DFT results

Compound & Symmetry & Functional & Remark & Polycrystalline transverse sound velocity [km s⁻¹] & Debye temperature from elastic wave velocities [K] \\
\hline
Al$_8$P$_7$Sb & Cm & SevenNet-0 (machine-learned potential) & - & 3.509 & 419.8 \\
Al$_4$Ga$_2$InYO$_{12}$ & R3 & SevenNet-0 (machine-learned potential) & - & 3.500 & 536.9 \\
In$_4$Sb$_3$As & P-43m & PET-OMat-S (machine-learned potential) & - & 1.867 & 189.9 \\
K$_3$CsSe$_5$S & P1 & PET-OMAD-S+D3(BJ) (machine-learned potential) & - & 1.758 & 191.9 \\
Ga$_3$AlCo$_4$ & Im-3m & PET-OMat-S (machine-learned potential) & - & 2.865 & 419.1 \\
Cs$_2$BrCl & Fm-3m & PBE & - & 1.307 & 126.3 \\
Cu$_3$Co & Pm-3m & MACE-MPA-0 (machine-learned potential) & - & 2.529 & 371.4 \\
HgCd$_3$STe$_2$Se & Cm & r2SCAN & - & 1.530 & 163.1 \\
Al3GaSb4 & P-43m & PBEsol & - & 2.542 & 273.6 \\
In$_3$Al$_3$As$_2$PBi$_3$ & Cm & PET-OMat-S+D3(BJ) (machine-learned potential) & - & 2.046 & 219.3 \\
SnMg$_2$S$_3$ & Immm & r2SCAN & - & 3.285 & 398.9 \\
ZrW$_3$GeSi$_4$ & Cm & MACE-MPA-0 (machine-learned potential) & - & 2.919 & 393.7 \\
LiNa$_5$Cl$_4$Br$_2$ & C2 & PBEsol & - & 2.357 & 276.4 \\
Na$_4$SiGeO$_6$ & Cm & SevenNet-l3i5 (machine-learned potential) & - & 3.217 & 444.4 \\
LaMg2In9 & P-3m1 & PET-OMAD-S (machine-learned potential) & - & 1.011 & 117.3 \\
InGaB2Sb4 & Cm & PET-MAD-S 1.6 (machine-learned potential) & - & 2.498 & 284.8 \\
Al$_2$PAs & R3m & PBEsol & - & 3.720 & 442.0 \\
FeGeNi$_4$O$_8$ & F-43m & PET-OMat-S (machine-learned potential) & not the ground state & 3.299 & 505.6 \\
SnGeSi$_2$O$_8$ & P-1 & rigid-ion Morse (force field) & - & 5.009 & 786.2 \\
Be$_2$CaAsP & C2/m & PET-OMat-S (machine-learned potential) & - & 3.926 & 503.6 \\
monoclinic In2AlGaO6 & Cm & MACE-MPA-0 (machine-learned potential) & - & 3.243 & 464.7 \\
BaSr2CdFe2O6 & Cm & SevenNet-l3i5 (machine-learned potential) & - & 2.733 & 363.2 \\
AgLiBaGeSe$_4$ & I-4 & r²SCAN+D3(BJ)-ATM & - & 1.868 & 210.2 \\
Au$_8$Na$_3$K & P3m1 & PET-MAD-S 1.6 (machine-learned potential) & - & 1.509 & 182.7 \\